When TiSiO4 [I-4] is calculated with GGA-PBEsol, the Hill shear modulus is 25.32 GPa, the Young's modulus (Voigt–Reuss–Hill average) is 70.14 GPa, the elastic constant C11 is 140.1 GPa, the elastic constant C12 is 72.63 GPa and the elastic constant C13 is 91.26 GPa. When HgZn3Se2Te2 [P3m1] is calculated with Stillinger-Weber (force field), the Hill shear modulus is 22.99 GPa, the Young's modulus (Voigt–Reuss–Hill average) is 61.50 GPa, the elastic constant C11 is 101.4 GPa, the elastic constant C12 is 51.65 GPa, the elastic constant C13 is 43.06 GPa and the elastic constant C33 is 90.82 GPa. When InGa3P3Sb [P3m1] is calculated with optPBE-vdW, the Hill shear modulus is 33.40 GPa, the Young's modulus (Voigt–Reuss–Hill average) is 84.03 GPa, the elastic constant C11 is 103.7 GPa, the elastic constant C12 is 40.50 GPa, the elastic constant C13 is 25.27 GPa and the elastic constant C33 is 131.6 GPa. We ran PET-MAD-S 1.6+D3(BJ) (machine-learned potential) on InAl4P4N [R3m] and found that its Hill shear modulus is 38.11 GPa, its Young's modulus (Voigt–Reuss–Hill average) is 100.3 GPa, its elastic constant C11 is 132.8 GPa, its elastic constant C12 is 76.64 GPa, its elastic constant C13 is 50.03 GPa and its elastic constant C33 is 202.7 GPa. We ran r²SCAN on xenotime YPO4 [I41/amd] and found that its Hill shear modulus is 67.12 GPa, its Young's modulus (Voigt–Reuss–Hill average) is 175.3 GPa, its elastic constant C11 is 279.8 GPa, its elastic constant C12 is 30.66 GPa, its elastic constant C13 is 99.76 GPa and its elastic constant C33 is 376.0 GPa. When Hf2ZrVN4 [Pmmm] is calculated with MACE-MPA-0 (machine-learned potential), the Hill shear modulus is 119.0 GPa, the Young's modulus (Voigt–Reuss–Hill average) is 308.1 GPa, the VRH Poisson's ratio is 0.295, the longitudinal wave velocity of the polycrystalline aggregate is 6.312 km/s, the isotropic aggregate VS is 3.405 km/s and the θD from elastic constants is 505.4 K. Experiment gives Ca3SiO5 (phase not stated) a Young's modulus of 135 GPa. When Ca3SiO5 [P-43m] is calculated with GGA-PBEsol, the Hill shear modulus is 43.78 GPa, the Young's modulus (Voigt–Reuss–Hill average) is 115.8 GPa, the elastic constant C11 is 145.0 GPa, the elastic constant C12 is 91.24 GPa and the elastic constant C44 is 60.70 GPa. We ran PET-OMat-S (machine-learned potential) on Hg2Zn3S4Se [R3m] and found that its Hill shear modulus is 22.62 GPa, its Young's modulus (Voigt–Reuss–Hill average) is 59.82 GPa, its elastic constant C11 is 81.77 GPa, its elastic constant C12 is 39.41 GPa, its elastic constant C13 is 38.91 GPa and its elastic constant C33 is 112.1 GPa. We ran GGA-PBEsol on Ga7P5Sb2 [R3m] and found that its Hill shear modulus is 40.72 GPa, its Young's modulus (Voigt–Reuss–Hill average) is 102.5 GPa, its elastic constant C11 is 128.4 GPa, its elastic constant C12 is 45.63 GPa, its elastic constant C13 is 34.98 GPa and its elastic constant C33 is 147.6 GPa. When Zn4CdS2Te3 [Cm] is calculated with Stillinger-Weber (force field), the Hill shear modulus is 29.76 GPa, the Young's modulus (Voigt–Reuss–Hill average) is 78.26 GPa, the maximum zone-centre vibrational frequency of the computational cell is 427.6 cm^-1, the Cd5S2Te3–Zn5S2Te3 mixing energy (Imm2 endmembers as reference) is -2.637 meV/atom, the VRH Poisson's ratio is 0.315 and the longitudinal wave velocity of the polycrystalline aggregate is 4.566 km/s. We ran PET-OMAD-S+D3(BJ) (machine-learned potential) on In4Se3S [Cm] and found that its Hill shear modulus is 18.52 GPa, its Young's modulus (Voigt–Reuss–Hill average) is 47.13 GPa and its VRH Poisson's ratio is 0.272. When SrMgAu5 [I-4m2] is calculated with PET-MAD-S 1.6 (machine-learned potential), the Hill shear modulus is 26.18 GPa, the Young's modulus (Voigt–Reuss–Hill average) is 71.29 GPa, the elastic constant C11 is 121.8 GPa, the elastic constant C12 is 80.86 GPa, the elastic constant C13 is 53.42 GPa and the elastic constant C33 is 153.7 GPa. We ran PET-OMat-S (machine-learned potential) on Sc2NiBi [Amm2] and found that its Hill shear modulus is 38.00 GPa, its Young's modulus (Voigt–Reuss–Hill average) is 98.19 GPa, its VRH Poisson's ratio is 0.292, its longitudinal wave velocity of the polycrystalline aggregate is 4.314 km/s, its isotropic aggregate VS is 2.338 km/s and its θD from elastic constants is 280.0 K. When VAsP [C2/m] is calculated with r²SCAN, the Hill shear modulus is 106.6 GPa, the Young's modulus (Voigt–Reuss–Hill average) is 255.0 GPa, the VRH Poisson's ratio is 0.196, the longitudinal wave velocity of the polycrystalline aggregate is 6.973 km/s, the isotropic aggregate VS is 4.287 km/s and the θD from elastic constants is 571.5 K. When Ta2WIr [Fm-3m] is calculated with SevenNet-0 (machine-learned potential), the Hill shear modulus is 12.32 GPa, the Young's modulus (Voigt–Reuss–Hill average) is 36.38 GPa, the elastic constant C11 is 266.8 GPa, the elastic constant C12 is 258.4 GPa, the elastic constant C44 is 24.42 GPa and the VRH Poisson's ratio is 0.477. When Na2Li2SnO4 [C2/m] is calculated with SevenNet-l3i5+D3(BJ) (machine-learned potential), the Hill shear modulus is 40.62 GPa, the Young's modulus (Voigt–Reuss–Hill average) is 102.2 GPa, the VRH Poisson's ratio is 0.258, the longitudinal wave velocity of the polycrystalline aggregate is 5.736 km/s, the isotropic aggregate VS is 3.274 km/s and the θD from elastic constants is 475.6 K.